Calculated properties

PBEsol predicts that NiAl (P-3m1) (on the lattice of TiAl) has a basal-plane ρλ of 10.54 10⁻¹⁶ Ω m² and an out-of-plane (c-axis) ρλ product of 9.180 10⁻¹⁶ Ω m².
WC gives In (I4/mmm) a basal-plane ρλ of 6.792 10⁻¹⁶ Ω m² and an out-of-plane (c-axis) ρλ product of 7.566 10⁻¹⁶ Ω m².
PBEsol gives Ca2N (R-3m) (under 4.5 GPa) a basal-plane ρλ of 20.73 10⁻¹⁶ Ω m² and an out-of-plane (c-axis) ρλ product of 161.6 10⁻¹⁶ Ω m².
PBEsol gives TiHfCO (R3m) a basal-plane ρλ of 8.438 10⁻¹⁶ Ω m² and an out-of-plane (c-axis) ρλ product of 23.93 10⁻¹⁶ Ω m².